{"compound": "pristine monoclinic HfO2(-111)", "system": "O atom (in C3H9OSi; bonded to Si, and to Hf of the surface) of reacted SiMe3(OH) (split into C3H9OSi (on Hf) and H (on O)), coverage 0.76 per nm²", "method": "r2SCAN on r2SCAN+rVV10 geometries", "remark": "other products may be lower", "Bader atomic charge q(O) in the electronic ground state [e]": -1.48, "Bader charge on O in the core-hole state, including the charge of the hole [e]": -0.86, "increase in the adsorbate's Bader electron population with the core hole (an overestimate of the charge transfer)": 0.25}
{"compound": "dried a-SiO2 with strained, exposed Si atoms and 1.4 free OH groups per nm²", "system": "O atom (bonded to C and Si; one of 3 alike) of intact adsorbed Si(OEt)4, coverage 0.69 per nm²", "method": "r2SCAN on r2SCAN+rVV10 geometries", "remark": "one small patch, and a learned potential made the glass; the surface is metastable, as it has a lower form; at best metastable, as a reacted form is lower", "Bader atomic charge q(O) in the electronic ground state [e]": -1.39, "Bader charge on O in the core-hole state, including the charge of the hole [e]": -0.78, "increase in the adsorbate's Bader electron population with the core hole (an overestimate of the charge transfer)": 0.07, "max–min spread in initial-state O 1s chemical shifts among like atoms [eV]": 0.23}
{"compound": "hydroxylated h-La2O3(0001) with 10.0 OH nm⁻²", "system": "surface O atom (bonded to 3 La, and to C of the adsorbate; 0.3 Å below the adsorbate-free surface's top heavy atom) beside intact adsorbed acetylacetone (enol), coverage 0.83 per nm²", "method": "r2SCAN on r2SCAN+rVV10 geometries", "remark": "one of several forms of this termination; the surface is metastable, as it has a lower form; at best metastable, as a reacted form is lower; a bond of the surface opens", "Bader atomic charge q(O) in the electronic ground state [e]": -1.29}
{"compound": "m-ZrO2", "system": "N_O-Ti_Zr pair, charge +3, on the O site with 3 Zr at 2.05 to 2.16 Å", "method": "DFT-r2SCAN", "atoms-in-molecules (AIM) charge of one oxygen atom 1.5 Å from the defect's center [e]": -0.84, "atoms-in-molecules (AIM) charge of one oxygen atom 1.9 Å from the defect's center [e]": -0.89, "atoms-in-molecules (AIM) charge of one oxygen atom 2.2 Å from the defect's center [e]": -1.33, "atoms-in-molecules (AIM) charge of one oxygen atom 2.5 Å from the defect's center [e]": -1.32, "atoms-in-molecules (AIM) charge of one oxygen atom 2.9 Å from the defect's center [e]": -1.29, "atoms-in-molecules (AIM) charge of one zirconium atom 2.9 Å from the defect's center [e]": 2.65}